First-principles data

r²SCAN run on tetragonal CaBeSi(001) surface (space group I41md, tetragonal) finished: surface formation energy = 1.25 J m⁻²
r²SCAN run on hexagonal La3CuGeSe7(20-21) surface (space group P63, hexagonal) finished: surface formation energy = 0.65 J m⁻²
r²SCAN run on orthorhombic Zr2Ni(001) surface (space group Cmcm, orthorhombic), no spin finished: surface formation energy = 1.78 J m⁻²
r²SCAN run on zinc-blende HgSe(100) surface (space group F-43m, cubic), another cut finished: surface formation energy = 1.10 J m⁻²
r²SCAN run on tetragonal BaMg2Pt2(103) surface (space group I4/mmm, tetragonal) finished: surface formation energy = 0.83 J m⁻²
PBE run on tetragonal Th5GeS4(110) surface (space group I4/mmm, tetragonal) finished: surface formation energy = 0.77 J m⁻²
r²SCAN run on cubic ZrAu2Zn(331) surface (space group Fm-3m, cubic) finished: surface formation energy = 1.38 J m⁻²
PBE run on tetragonal WSi(110) surface (space group P4/nmm, tetragonal) finished: surface formation energy = 2.34 J m⁻²
r²SCAN run on orthorhombic Ca2PrMg4Ge4(110) surface (space group Immm, orthorhombic) finished: surface formation energy = 0.88 J m⁻²
PBE run on hexagonal NaW2P3(0001) surface (space group P63/mmc, hexagonal) finished: surface formation energy = 0.67 J m⁻²
PBE run on CsCl-type RhBe(110) surface finished: surface formation energy = 2.27 J m⁻²
r²SCAN run on monoclinic LaThB2C2(11-1) surface (space group P21/m, monoclinic) finished: surface formation energy = 0.88 J m⁻²